First-principles data

trigonal GeKPtRb(11-20) slab in P3m1 by r2SCAN+rVV10 -> work function 2.53 eV
rock-salt AsPa(100) slab by DFT (r2SCAN) -> surface energy 1.11 J/m2
Cs2W3P3 in P-6m2 by DFT-PBE -> net magnetic moment 0.00 μB/atom
tetragonal VW(102) slab in P4/nmm by DFT-PBE -> work function 4.75 eV